{"compound": "Ge1 S8 V4(110) surface", "space_group": "I-4m2, tetragonal", "system": "top layer 2 S, then 2 S and 2 V", "method": "r2SCAN meta-GGA", "surface energy γ [J/m2]": 0.39}
{"compound": "As1 Ba1 Ca1 Mg1 P1", "space_group": "Cmc21, orthorhombic", "system": "Li substitutional on Mg (Li_Mg), optimal growth conditions for forming the defect", "method": "r2SCAN+rVV10 with HSE06 band edges", "formation energy with the Fermi level at midgap [eV]": 0.18}
{"compound": "As4 Sr3", "space_group": "Fdd2, orthorhombic", "system": "vacancy-mediated Sr self-diffusion, path: the easiest that leads in all three directions", "method": "r2SCAN+rVV10 on a learned potential's paths", "3D migration barrier [eV]": 1.24}
{"compound": "Fe1 Rb1 S2(001) surface", "space_group": "Immm, orthorhombic", "system": "top layer Rb, then S, from the bulk band edges", "method": "r2SCAN+rVV10", "ionization potential (IP) [eV]": 4.12}
{"compound": "Cl2 I4 In2 U1", "space_group": "C2/m, monoclinic", "method": "r2SCAN+rVV10", "abs(m_spin) on U (SOC) [μB]": 1.77, "net spin moment with SOC [μB per formula unit]": 1.91}
{"compound": "face-centered cubic gold", "system": "dilute-limit Zr incorporation", "method": "r2SCAN meta-GGA", "remark": "it replaces Au", "solution enthalpy referenced to the pure solute element [eV]": -1.84, "heat of solution ΔH_sol at the solubility limit [eV]": 0.49, "volume change [Å³ per solute atom]": 3.7, "vacancy–solute binding energy at the most strongly binding neighbor site [eV]": -0.13}
{"compound": "Cr2Te3 (dichromium tritelluride)", "space_group": "P-31c, trigonal", "method": "r2SCAN meta-GGA", "total DOS at the Fermi energy calculated with SOC [per eV per atom]": 0.23}
{"compound": "delafossite AgScO2", "system": "Mn substitutional on Sc (Mn_Sc)", "method": "DD-RSH-CAM", "(0/+1) thermodynamic transition level above the valence band edge [eV]": 1.05, "(0/+1) thermodynamic transition level below the conduction band edge [eV]": 3.20, "(-1/0) thermodynamic transition level above the valence band edge [eV]": 2.26, "(-1/0) thermodynamic transition level below the conduction band edge [eV]": 1.98}
{"compound": "t-zirconium oxide", "system": "W substitutional on Zr (W_Zr)", "method": "HSE06 hybrid DFT", "FWHM at 300 K of the luminescence from hole capture by a centre of charge +1 [eV]": 0.74}
{"compound": "alpha-aluminium oxide", "space_group": "R-3c, rhombohedral", "system": "C-Cu pair (C_O–Cu_i)", "method": "r2SCAN meta-GGA", "remark": "the host may rearrange around C_O–Cu_i(+3); a level of C_O–Cu_i may be missing", "pair binding energy for (C_O-Cu_i) (q = +3) from C_O (q = +2) + Cu_i (q = +1) (isolated defects minus complex) [eV]": 1.08}
{"compound": "Ba2 Bi1 In1 Se5(100) surface", "space_group": "Cmc21, orthorhombic", "system": "top layer a half layer of Ba2 Bi1 In1 Se5, then Ba2 Bi1 In1 Se5, from the bulk band edges", "method": "HSE06 hybrid DFT", "ionization potential (IP) [eV]": 5.05}
{"compound": "Al1 O4 Rb1 Si1", "space_group": "Pna21, orthorhombic", "system": "Rb vacancy (V_Rb)", "method": "r2SCAN with HSE06 band edges", "remark": "further charges may be stable", "emission linewidth at 300 K for electron capture by the 0 charge state [eV]": 0.82}
{"compound": "SrY2Si3O10", "space_group": "P-1", "system": "Sr on Y's site, site 2i at 0.36 0.75 0.99", "method": "r2SCAN with HSE06 band edges", "remark": "further charges may be stable", "emission linewidth at 300 K for electron capture by the 0 charge state [eV]": 0.80}
{"compound": "As4 Cd1 Ga4 S1", "space_group": "R3m, rhombohedral", "system": "H interstitial (H_i)", "method": "HSE06 hybrid DFT", "(-1/+1) thermodynamic transition level above the valence band edge [eV]": 1.02, "(-1/+1) thermodynamic transition level below the conduction band edge [eV]": 0.22}
{"compound": "Ag1 S2 Sc1", "space_group": "P-3m1, trigonal", "system": "Ag vacancy (V_Ag), optimal growth conditions for forming the defect", "method": "r2SCAN with HSE06 band edges", "formation energy with the Fermi level at midgap [eV]": -0.22}
{"compound": "AgZnPO4 (silver zinc phosphate)", "space_group": "P21/c, monoclinic", "system": "Ag on the Zn site (Ag_Zn), optimal growth conditions for forming the defect", "method": "r2SCAN with HSE06 band edges", "remark": "further charges may be stable", "formation energy with the Fermi level at midgap [eV]": 0.75}